rev-vdW-DF2 predicts that the reaction Rh(acac)(CO)2* → Rh(CH3C(O)CHC(CH2)O)(CO)2* + H* on Rh(211) precovered with 5.6 Al per nm² (1.78 nm² cell, acac: acetylacetonate) (remark: this method missed its lab check on clean surfaces' barriers; it may split as it lands) has an intrinsic activation energy of the surface step, from the adsorbed reactant of 1.21 eV.